1. ordered In0.5Ga0.5As0.5P0.5 [R3m], for T = 600 K: r²SCAN+rVV10 phonon frequency at 50% of cumulative κ_lat (grain size 100 nm) 61 cm⁻¹, phonon frequency at 90% of cumulative κ_lat (grain size 100 nm) 128 cm⁻¹